Calculated properties

Formula & Functional & Remark & Result \\
\hline
Pnnm CuSe2(101) on Pnma GeSe(100) & r2SCAN+rVV10 & - & shortest distance across the interface 3.10 Å; interface dipole potential step ΔV 0.42 eV \\
trigonal CaMg2As2(0001) on HfO2(010) [Pbca] & r2SCAN+rVV10 with HSE06 band edges & - & valence band discontinuity ΔE_v (positive if higher in the film) 4.14 eV; conduction band discontinuity ΔE_c (positive if higher in the film) -0.03 eV \\
Pnnm NiSb2(010) on Pmc21 AlGaN2(010) [wurtzite (10-10)] & r2SCAN+rVV10 with HSE06 band edges & this method failed a lab check: a barrier's change between two metals on one substrate & n-SBH 2.03 eV; p-SBH 2.36 eV \\
NiSi2/Si(110) interface, with W segregated at the interface & r2SCAN & - & interface energy per unit area 1.16 J/m^2 \\